Relaxed structures from a DFT study of an adlayer of cod on Al/Cu-terminated η2-CuAl(001) (axes b < c < a)

They can include metastable forms and reference structures, such as a clean host or a free molecule. Learned potentials proposed many of the starting structures, and made any amorphous part.

A slab (Al72C40Cu66H60), relaxed in rev-vdW-DF2 with the first 96 atoms held:
238
Lattice="12.7364 0 0 -3.9308 11.6078 0 0 0 32.5" pbc="T T F"
Al 2.988 1.012 6
Al 9.356 1.012 6
Cu 0.957 2.48 6.026
Cu 7.325 2.48 6.026
Al 1.677 4.881 6
Al 8.045 4.881 6
Cu -0.354 6.35 6.026
Cu 6.015 6.35 6.026
Al 0.367 8.75 6
Al 6.735 8.75 6
Cu -1.664 10.219 6.026
Cu 4.704 10.219 6.026
Al 0.236 0.08 6.053
Al 6.604 0.08 6.053
Al -1.074 3.949 6.053
Al 5.294 3.949 6.053
Al -2.385 7.819 6.053
Al 3.984 7.819 6.053
Cu 3.058 3.192 7.314
Cu 9.426 3.192 7.314
Cu 1.748 7.061 7.314
Cu 8.116 7.061 7.314
Cu 0.438 10.931 7.314
Cu 6.806 10.931 7.314
Cu 5.284 1.789 7.399
Cu 11.652 1.789 7.399
Cu 3.973 5.659 7.399
Cu 10.341 5.659 7.399
Cu 2.663 9.528 7.399
Cu 9.031 9.528 7.399
Al 0.909 2.464 8.638
Al 7.277 2.464 8.638
Al -0.401 6.334 8.638
Al 5.967 6.334 8.638
Al -1.711 10.203 8.638
Al 4.657 10.203 8.638
Al 3.487 1.181 8.86
Al 9.855 1.181 8.86
Al 2.177 5.05 8.86
Al 8.545 5.05 8.86
Al 0.866 8.919 8.86
Al 7.235 8.919 8.86
Al 4.754 3.767 9.083
Al 11.123 3.767 9.083
Al 3.444 7.636 9.083
Al 9.812 7.636 9.083
Al 2.134 11.505 9.083
Al 8.502 11.505 9.083
Cu 1.69 0.572 10.321
Cu 8.059 0.572 10.321
Cu 0.38 4.442 10.321
Cu 6.748 4.442 10.321
Cu -0.93 8.311 10.321
Cu 5.438 8.311 10.321
Cu 2.605 3.039 10.406
Cu 8.974 3.039 10.406
Cu 1.295 6.908 10.406
Cu 7.663 6.908 10.406
Cu -0.015 10.777 10.406
Cu 6.353 10.777 10.406
Al 3.986 1.35 11.72
Al 10.354 1.35 11.72
Al 0.37 2.282 11.668
Al 6.738 2.282 11.668
Cu 4.707 3.75 11.694
Cu 11.075 3.75 11.694
Al 2.676 5.219 11.72
Al 9.044 5.219 11.72
Al -0.941 6.151 11.668
Al 5.427 6.151 11.668
Cu 3.397 7.62 11.694
Cu 9.765 7.62 11.694
Al 1.366 9.088 11.72
Al 7.734 9.088 11.72
Al -2.251 10.02 11.668
Al 4.117 10.02 11.668
Cu 2.086 11.489 11.694
Cu 8.455 11.489 11.694
Cu 1.75 0.593 12.982
Cu 8.119 0.593 12.982
Cu 0.44 4.462 12.982
Cu 6.808 4.462 12.982
Cu -0.87 8.331 12.982
Cu 5.498 8.331 12.982
Cu 2.666 3.059 13.067
Cu 9.034 3.059 13.067
Cu 1.355 6.928 13.067
Cu 7.723 6.928 13.067
Cu 0.045 10.798 13.067
Cu 6.413 10.798 13.067
Al 4.659 3.734 14.305
Al 11.028 3.734 14.305
Al 3.349 7.604 14.305
Al 9.717 7.604 14.305
Al 2.039 11.473 14.305
Al 8.407 11.473 14.305
Al -0.508 6.331 14.489
Al 0.88 2.456 14.582
Al 7.27 2.451 14.585
Al 5.942 6.325 14.611
Al -1.687 10.187 14.629
Al 4.671 10.192 14.64
Al 3.471 1.16 14.666
Al 9.83 1.17 14.727
Al 0.845 8.854 14.739
Al 7.2 8.909 14.693
Al 8.491 5.025 14.807
Al 2.102 5.08 14.86
Cu 5.439 1.84 15.961
Cu 2.791 9.639 16.044
Cu 9.168 9.599 15.995
Cu 1.245 0.414 16.062
Cu 7.653 0.404 16.078
Cu 11.841 1.767 16.079
Cu -0.053 4.309 16.059
Cu 6.285 4.292 16.128
Cu 10.523 5.687 16.063
Cu 4.115 5.767 16.123
Cu 4.985 8.144 16.097
Cu -1.429 8.192 16.209
Al 10.231 3.343 17.019
Al 8.94 7.351 17.025
Cu 3.321 1.157 17.095
Al 3.976 3.511 17.117
Al 0.244 6.634 17.087
Cu 7.03 8.915 17.138
Cu 9.839 0.77 17.185
Cu 0.659 9.141 17.182
Cu 8.389 4.952 17.349
Al 7.559 2.496 17.491
Al 1.21 2.552 17.489
Cu 2.064 5.032 17.479
Al 2.881 7.585 17.552
Al -1.493 10.406 17.619
Al 1.588 11.493 17.586
Al 6.242 6.405 17.654
Al 4.812 10.132 17.721
Al 8.099 11.179 17.707
H -1.282 3.886 19.05
H 9.616 7.001 19.348
C 5.973 0.787 19.389
C 7.021 1.904 19.35
C 0.698 3.103 19.351
C 1.388 4.448 19.4
C 8.099 5.434 19.365
H 0.642 5.248 19.54
C 3.332 8.152 19.466
C -2.289 10.61 19.504
H 8.928 0.872 19.62
H 11.467 2.213 19.632
C 6.815 6.204 19.608
C 4.113 9.463 19.555
H 8.518 9.613 19.616
C 8.923 10.647 19.552
C -0.764 3.185 19.747
H 10.23 5.397 19.715
H 1.987 0.021 19.768
H 4.431 2.243 19.837
H 6.553 2.817 19.765
H 7.989 4.411 19.753
H 3.96 7.322 19.829
H 7.065 7.265 19.814
H 3.387 10.245 19.814
H 3.85 0.582 19.895
C 9.374 6.063 19.902
H 1.356 7.313 19.865
H -1.544 8.586 19.881
H 1.428 9.067 19.918
H 2.451 11.537 19.947
H 1.237 2.389 20.003
C 4.715 1.22 20.15
C 8.299 1.623 20.147
H 8.916 2.541 20.201
C 1.984 8.157 20.213
H 3.051 5.484 20.319
H 6.108 8.921 20.261
C -1.498 9.591 20.348
H -0.431 9.882 20.293
H 11.165 0.096 20.408
H 3.165 3.724 20.401
C 2.459 4.57 20.466
H -0.016 0.894 20.627
H 4.917 6.051 20.636
C 5.238 9.514 20.598
H 5.858 4.567 20.663
C 5.941 5.665 20.738
H 5.603 10.552 20.674
C 8.297 11.521 20.652
C -0.989 3.733 21.187
H -0.796 4.821 21.182
H 10.686 3.598 21.447
C 9.326 6.478 21.393
H 7.534 0.118 21.485
H 8.664 7.359 21.46
C 8.025 1.095 21.572
C 4.868 1.158 21.691
H 10.337 6.814 21.669
C 2.016 8.059 21.76
C -1.882 9.409 21.832
H 5.152 0.119 21.934
C 1.857 4.64 21.902
H 1.15 5.486 21.915
H 4.642 7.931 21.936
H -2.866 8.926 21.865
H 2.679 7.217 22.024
C 4.865 9.005 22.017
H 8.989 0.926 22.084
H 3.869 1.316 22.132
H 1.005 7.768 22.094
H 8.16 9.929 22.136
C 8.358 11.016 22.12
C -0.105 3.063 22.191
C 6.415 6.053 22.167
H 6.659 7.127 22.151
C 5.836 2.11 22.349
H -1.165 8.696 22.279
C 7.176 2.037 22.36
C 1.165 3.417 22.441
C 8.858 5.462 22.386
C 2.436 9.277 22.528
H 2.676 4.911 22.59
H -0.508 2.174 22.682
C 7.576 5.295 22.733
H 5.761 9.101 22.655
C 3.705 9.681 22.675
C -1.947 10.651 22.655
H 7.527 11.485 22.677
C -3.08 11.347 22.803
H 7.725 2.792 22.92
H 5.378 2.931 22.915
H 9.62 4.858 22.889
H 5.557 5.944 22.851
H 1.644 9.836 23.037
H 1.749 2.796 23.129
H -1.037 10.99 23.158
H 3.911 10.55 23.305
H 0.865 0.637 23.427
H 7.339 4.575 23.519

A slab (Al72C40Cu66H60), relaxed in rev-vdW-DF2 with the first 96 atoms held:
238
Lattice="12.7364 0 0 -3.9308 11.6078 0 0 0 32.5" pbc="T T F"
Al 2.988 1.012 6
Al 9.356 1.012 6
Cu 0.957 2.48 6.026
Cu 7.325 2.48 6.026
Al 1.677 4.881 6
Al 8.045 4.881 6
Cu -0.354 6.35 6.026
Cu 6.015 6.35 6.026
Al 0.367 8.75 6
Al 6.735 8.75 6
Cu -1.664 10.219 6.026
Cu 4.704 10.219 6.026
Al 0.236 0.08 6.053
Al 6.604 0.08 6.053
Al -1.074 3.949 6.053
Al 5.294 3.949 6.053
Al -2.385 7.819 6.053
Al 3.984 7.819 6.053
Cu 3.058 3.192 7.314
Cu 9.426 3.192 7.314
Cu 1.748 7.061 7.314
Cu 8.116 7.061 7.314
Cu 0.438 10.931 7.314
Cu 6.806 10.931 7.314
Cu 5.284 1.789 7.399
Cu 11.652 1.789 7.399
Cu 3.973 5.659 7.399
Cu 10.341 5.659 7.399
Cu 2.663 9.528 7.399
Cu 9.031 9.528 7.399
Al 0.909 2.464 8.638
Al 7.277 2.464 8.638
Al -0.401 6.334 8.638
Al 5.967 6.334 8.638
Al -1.711 10.203 8.638
Al 4.657 10.203 8.638
Al 3.487 1.181 8.86
Al 9.855 1.181 8.86
Al 2.177 5.05 8.86
Al 8.545 5.05 8.86
Al 0.866 8.919 8.86
Al 7.235 8.919 8.86
Al 4.754 3.767 9.083
Al 11.123 3.767 9.083
Al 3.444 7.636 9.083
Al 9.812 7.636 9.083
Al 2.134 11.505 9.083
Al 8.502 11.505 9.083
Cu 1.69 0.572 10.321
Cu 8.059 0.572 10.321
Cu 0.38 4.442 10.321
Cu 6.748 4.442 10.321
Cu -0.93 8.311 10.321
Cu 5.438 8.311 10.321
Cu 2.605 3.039 10.406
Cu 8.974 3.039 10.406
Cu 1.295 6.908 10.406
Cu 7.663 6.908 10.406
Cu -0.015 10.777 10.406
Cu 6.353 10.777 10.406
Al 3.986 1.35 11.72
Al 10.354 1.35 11.72
Al 0.37 2.282 11.668
Al 6.738 2.282 11.668
Cu 4.707 3.75 11.694
Cu 11.075 3.75 11.694
Al 2.676 5.219 11.72
Al 9.044 5.219 11.72
Al -0.941 6.151 11.668
Al 5.427 6.151 11.668
Cu 3.397 7.62 11.694
Cu 9.765 7.62 11.694
Al 1.366 9.088 11.72
Al 7.734 9.088 11.72
Al -2.251 10.02 11.668
Al 4.117 10.02 11.668
Cu 2.086 11.489 11.694
Cu 8.455 11.489 11.694
Cu 1.75 0.593 12.982
Cu 8.119 0.593 12.982
Cu 0.44 4.462 12.982
Cu 6.808 4.462 12.982
Cu -0.87 8.331 12.982
Cu 5.498 8.331 12.982
Cu 2.666 3.059 13.067
Cu 9.034 3.059 13.067
Cu 1.355 6.928 13.067
Cu 7.723 6.928 13.067
Cu 0.045 10.798 13.067
Cu 6.413 10.798 13.067
Al 4.659 3.734 14.305
Al 11.028 3.734 14.305
Al 3.349 7.604 14.305
Al 9.717 7.604 14.305
Al 2.039 11.473 14.305
Al 8.407 11.473 14.305
Al -0.503 6.324 14.488
Al 0.91 2.444 14.607
Al 7.253 2.454 14.602
Al 5.952 6.306 14.62
Al -1.723 10.197 14.597
Al 4.623 10.19 14.589
Al 3.464 1.149 14.691
Al 9.818 1.169 14.709
Al 0.828 8.873 14.745
Al 7.196 8.907 14.708
Al 8.483 5.011 14.836
Al 2.108 5.085 14.856
Cu 5.422 1.807 16.001
Cu 11.809 1.84 16.037
Cu 2.779 9.638 16.034
Cu 9.19 9.566 16.034
Cu 7.609 0.403 16.074
Cu -0.049 4.307 16.073
Cu 10.523 5.686 16.057
Cu 4.126 5.766 16.144
Cu 5.005 8.148 16.051
Cu 1.193 0.392 16.176
Cu 6.281 4.273 16.166
Cu -1.404 8.178 16.189
Al 8.958 7.291 17.027
Cu 3.289 1.132 17.147
Al 10.262 3.444 17.077
Al 3.961 3.489 17.098
Al 0.27 6.615 17.092
Al 7.628 11.171 17.052
Cu 9.671 1.065 17.179
Cu 7.061 8.777 17.168
Cu 0.715 9.061 17.23
Cu 8.362 4.937 17.404
Cu 2.069 5.023 17.465
Al 4.89 10.232 17.542
Al -1.391 10.345 17.543
Al 7.513 2.453 17.568
Al 1.197 2.58 17.556
Al 2.95 7.609 17.568
Al 6.243 6.375 17.724
Al 1.589 11.465 17.664
H 11.421 3.674 19.224
C 6.864 1.925 19.427
C 0.753 3.095 19.447
C 1.387 4.476 19.387
C 8.076 5.417 19.428
H 9.664 6.912 19.382
C 3.594 8.238 19.415
C 4.344 9.574 19.392
C 5.91 0.727 19.519
H 0.611 5.249 19.52
H 3.869 1.538 19.558
H 6.31 2.849 19.683
C 6.801 6.205 19.694
H 4.275 7.435 19.742
H 9.018 9.127 19.686
C -3.218 10.104 19.677
C -1.843 10.183 19.736
H 3.633 10.349 19.71
H 7.693 11.294 19.708
H 0.424 0.608 19.752
H 7.949 4.393 19.806
H 10.195 5.301 19.823
C -0.68 3.113 19.948
H 7.061 7.264 19.89
H 6.435 9.132 19.862
H -1.489 11.212 19.88
H 11.626 2.098 19.983
H 8.911 2.432 20.036
C 9.368 6.013 19.973
H 1.75 9.152 19.981
H 1.373 2.449 20.097
H 3.081 5.599 20.138
H 1.677 7.397 20.054
C 8.73 11.291 20.076
H 2.484 11.556 20.113
C 4.588 1.03 20.24
H -1.221 8.137 20.192
H 8.452 0.759 20.328
H 3.214 3.855 20.349
C 2.328 8.262 20.289
C 5.58 9.692 20.292
H 5.893 10.753 20.307
C 8.069 1.793 20.375
C 2.503 4.698 20.392
H 4.125 0.071 20.52
H 0.001 9.38 20.489
C -1.072 9.168 20.552
H 5.831 4.588 20.742
C 5.945 5.679 20.844
H 4.924 6.084 20.771
H -0.707 4.893 21.193
H 5.074 2.89 21.254
C -0.861 3.808 21.326
C 4.684 1.895 21.521
C 9.333 6.481 21.451
H 8.67 7.366 21.505
H 10.83 3.669 21.644
H 10.349 6.82 21.704
H 5.112 8.157 21.726
C 5.366 9.224 21.746
C 8.709 11.242 21.653
C 7.789 2.208 21.838
H 7.411 3.239 21.784
C 1.988 4.888 21.849
H 1.277 5.734 21.829
C 2.512 8.288 21.828
H 3.657 2.051 21.894
H 11.878 0.356 21.992
C -1.565 9.304 22.026
H 8.353 10.242 21.956
H 3.199 7.47 22.105
H -2.562 8.85 22.096
C 6.438 6.019 22.282
H 6.673 7.094 22.302
H 1.54 8.037 22.29
H 6.311 9.33 22.307
C -2.7 11.561 22.291
H 8.761 2.288 22.358
C 0.08 3.288 22.366
C 2.993 9.591 22.395
C 4.271 9.988 22.403
C 1.339 3.719 22.543
H 2.843 5.22 22.461
C 8.892 5.478 22.468
C -1.653 10.738 22.471
H 1.354 0.992 22.607
C 5.53 1.297 22.598
C 6.862 1.399 22.703
H -0.898 8.731 22.692
C 7.617 5.268 22.823
H 2.232 10.26 22.805
H 4.531 10.964 22.818
H -0.757 11.161 22.935
H -0.277 2.456 22.982
H 9.672 4.882 22.951
H 5.585 5.879 22.968
H 1.949 3.217 23.302
H 5.01 0.696 23.353
H 7.326 0.888 23.552
H 7.409 4.51 23.584

A slab (Al72C48Cu66H72), relaxed in rev-vdW-DF2 with the first 96 atoms held:
258
Lattice="12.7364 0 0 -3.9308 11.6078 0 0 0 32.5" pbc="T T F"
Al 2.988 1.012 6
Al 9.356 1.012 6
Cu 0.957 2.48 6.026
Cu 7.325 2.48 6.026
Al 1.677 4.881 6
Al 8.045 4.881 6
Cu -0.354 6.35 6.026
Cu 6.015 6.35 6.026
Al 0.367 8.75 6
Al 6.735 8.75 6
Cu -1.664 10.219 6.026
Cu 4.704 10.219 6.026
Al 0.236 0.08 6.053
Al 6.604 0.08 6.053
Al -1.074 3.949 6.053
Al 5.294 3.949 6.053
Al -2.385 7.819 6.053
Al 3.984 7.819 6.053
Cu 3.058 3.192 7.314
Cu 9.426 3.192 7.314
Cu 1.748 7.061 7.314
Cu 8.116 7.061 7.314
Cu 0.438 10.931 7.314
Cu 6.806 10.931 7.314
Cu 5.284 1.789 7.399
Cu 11.652 1.789 7.399
Cu 3.973 5.659 7.399
Cu 10.341 5.659 7.399
Cu 2.663 9.528 7.399
Cu 9.031 9.528 7.399
Al 0.909 2.464 8.638
Al 7.277 2.464 8.638
Al -0.401 6.334 8.638
Al 5.967 6.334 8.638
Al -1.711 10.203 8.638
Al 4.657 10.203 8.638
Al 3.487 1.181 8.86
Al 9.855 1.181 8.86
Al 2.177 5.05 8.86
Al 8.545 5.05 8.86
Al 0.866 8.919 8.86
Al 7.235 8.919 8.86
Al 4.754 3.767 9.083
Al 11.123 3.767 9.083
Al 3.444 7.636 9.083
Al 9.812 7.636 9.083
Al 2.134 11.505 9.083
Al 8.502 11.505 9.083
Cu 1.69 0.572 10.321
Cu 8.059 0.572 10.321
Cu 0.38 4.442 10.321
Cu 6.748 4.442 10.321
Cu -0.93 8.311 10.321
Cu 5.438 8.311 10.321
Cu 2.605 3.039 10.406
Cu 8.974 3.039 10.406
Cu 1.295 6.908 10.406
Cu 7.663 6.908 10.406
Cu -0.015 10.777 10.406
Cu 6.353 10.777 10.406
Al 3.986 1.35 11.72
Al 10.354 1.35 11.72
Al 0.37 2.282 11.668
Al 6.738 2.282 11.668
Cu 4.707 3.75 11.694
Cu 11.075 3.75 11.694
Al 2.676 5.219 11.72
Al 9.044 5.219 11.72
Al -0.941 6.151 11.668
Al 5.427 6.151 11.668
Cu 3.397 7.62 11.694
Cu 9.765 7.62 11.694
Al 1.366 9.088 11.72
Al 7.734 9.088 11.72
Al -2.251 10.02 11.668
Al 4.117 10.02 11.668
Cu 2.086 11.489 11.694
Cu 8.455 11.489 11.694
Cu 1.75 0.593 12.982
Cu 8.119 0.593 12.982
Cu 0.44 4.462 12.982
Cu 6.808 4.462 12.982
Cu -0.87 8.331 12.982
Cu 5.498 8.331 12.982
Cu 2.666 3.059 13.067
Cu 9.034 3.059 13.067
Cu 1.355 6.928 13.067
Cu 7.723 6.928 13.067
Cu 0.045 10.798 13.067
Cu 6.413 10.798 13.067
Al 4.659 3.734 14.305
Al 11.028 3.734 14.305
Al 3.349 7.604 14.305
Al 9.717 7.604 14.305
Al 2.039 11.473 14.305
Al 8.407 11.473 14.305
Al 0.853 2.453 14.545
Al 7.222 2.453 14.545
Al -0.457 6.323 14.545
Al 5.911 6.323 14.545
Al -1.767 10.192 14.545
Al 4.601 10.192 14.545
Al 3.418 1.159 14.819
Al 9.786 1.159 14.819
Al 2.107 5.028 14.819
Al 8.476 5.028 14.819
Al 0.797 8.898 14.819
Al 7.165 8.898 14.819
Cu 5.44 1.833 16.032
Cu 11.809 1.833 16.032
Cu 4.13 5.702 16.032
Cu 10.498 5.702 16.032
Cu 2.82 9.571 16.032
Cu 9.188 9.571 16.032
Cu 1.247 0.43 16.076
Cu 7.616 0.43 16.076
Cu -0.063 4.299 16.076
Cu 6.305 4.299 16.076
Cu -1.373 8.169 16.076
Cu 4.995 8.169 16.076
Al 3.934 3.461 17.093
Al 10.302 3.461 17.093
Al 2.624 7.33 17.093
Al 8.992 7.33 17.093
Al 1.314 11.2 17.093
Al 7.682 11.2 17.093
Cu 3.355 1.086 17.41
Cu 9.723 1.086 17.41
Cu 2.045 4.955 17.41
Cu 8.413 4.955 17.41
Cu 0.734 8.824 17.41
Cu 7.103 8.824 17.41
Al 1.177 2.551 17.481
Al 7.545 2.551 17.481
Al -0.134 6.42 17.481
Al 6.234 6.42 17.481
Al -1.444 10.29 17.481
Al 4.924 10.289 17.481
H 0.285 0.341 19.275
H 6.654 0.342 19.274
H -1.025 4.211 19.275
H 5.344 4.211 19.274
H -2.335 8.08 19.274
H 4.033 8.08 19.274
C 3 0.399 19.407
C 9.369 0.399 19.407
C 0.786 3.064 19.382
C 7.154 3.065 19.382
C 1.69 4.268 19.407
C 8.059 4.268 19.407
C -0.525 6.934 19.382
C 5.844 6.934 19.382
C 0.38 8.137 19.407
C 6.748 8.138 19.407
C -1.835 10.803 19.382
C 4.533 10.803 19.382
H 2.431 1.309 19.599
H 8.799 1.309 19.599
H 1.12 5.178 19.599
H 7.489 5.178 19.599
H -0.19 9.048 19.599
H 6.179 9.048 19.599
H 5.091 2.524 19.693
H 11.459 2.524 19.693
H 3.781 6.394 19.693
H 10.149 6.394 19.693
H 2.47 10.263 19.693
H 8.839 10.263 19.693
C -0.604 3.373 19.869
C 5.764 3.373 19.869
C -1.914 7.243 19.869
C 4.454 7.243 19.869
C -3.225 11.112 19.869
C 3.144 11.112 19.869
H 1.202 2.288 20.036
H 7.571 2.288 20.036
H -0.108 6.157 20.036
H 6.26 6.157 20.036
H -1.419 10.026 20.036
H 4.95 10.026 20.036
H 4.94 0.957 20.207
H 11.308 0.958 20.207
H 3.63 4.827 20.207
H 9.998 4.827 20.207
H 2.32 8.696 20.207
H 8.688 8.696 20.207
C 4.106 0.288 20.426
C 10.474 0.288 20.427
H 3.211 3.139 20.412
H 9.58 3.14 20.412
C 2.796 4.157 20.426
C 9.164 4.157 20.426
H 1.901 7.009 20.412
H 8.269 7.009 20.412
C 1.485 8.026 20.426
C 7.854 8.026 20.427
H 0.591 10.878 20.412
H 6.959 10.878 20.412
H 0.935 1.011 21.397
H 7.304 1.011 21.396
C -0.636 3.813 21.367
C 5.732 3.813 21.366
H -0.375 4.88 21.397
H 5.994 4.88 21.396
C -1.946 7.683 21.366
C 4.422 7.683 21.366
H -1.685 8.749 21.397
H 4.683 8.75 21.396
C -3.257 11.551 21.367
C 3.112 11.552 21.366
H 4.706 3.737 21.737
H 11.074 3.736 21.738
H 3.395 7.607 21.737
H 9.764 7.606 21.738
H 2.085 11.476 21.737
H 8.453 11.475 21.738
H 2.977 1.538 21.78
H 9.346 1.538 21.78
H 1.667 5.407 21.78
H 8.036 5.408 21.78
H 0.357 9.276 21.78
H 6.725 9.277 21.78
C 3.605 0.637 21.861
C 9.973 0.637 21.861
C 2.295 4.506 21.861
C 8.663 4.507 21.861
C 0.985 8.375 21.861
C 7.353 8.376 21.861
C 0.252 3.108 22.345
C 6.62 3.108 22.345
C -1.059 6.977 22.345
C 5.31 6.977 22.345
C -2.369 10.846 22.345
C 3.999 10.847 22.345
H 4.473 0.925 22.477
H 10.841 0.925 22.477
H 3.163 4.794 22.477
H 9.531 4.794 22.477
H 1.852 8.663 22.477
H 8.22 8.663 22.477
C 1.533 3.428 22.576
C 7.901 3.428 22.576
C 0.222 7.297 22.576
C 6.591 7.297 22.576
C -1.088 11.166 22.576
C 5.28 11.167 22.576
H -0.191 2.298 22.934
H 6.177 2.298 22.934
H -1.502 6.167 22.934
H 4.867 6.167 22.934
H -2.811 10.036 22.934
H 3.556 10.037 22.934
H 2.076 2.864 23.342
H 8.444 2.864 23.342
H 0.765 6.733 23.342
H 7.134 6.733 23.342
H -0.544 10.602 23.342
H 5.823 10.602 23.342
